Q: What does r2SCAN give for Ti2Nb4Ge5 (Ibam)?
A: The bare plasma frequency ω_pl is 2.54 eV, the root-mean-square Fermi velocity is 2.96 ×10⁵ m/s, the ρλ is 24.1 ×10⁻¹⁶ Ω m², the lowest plasma frequency ω_p is 2.03 eV, the ħω_p (max) is 3.03 eV and the ρλ along the most favorable axis is 17.4 ×10⁻¹⁶ Ω m².

Q: What does r2SCAN+rVV10 give for Ca5Sb4 (Cmce)?
A: The bare plasma frequency ω_pl is 0.29 eV, the root-mean-square Fermi velocity is 1.67 ×10⁵ m/s, the lowest plasma frequency ω_p is 0.13 eV, the ħω_p (max) is 0.37 eV and the ρλ along the most favorable axis is 733 ×10⁻¹⁶ Ω m².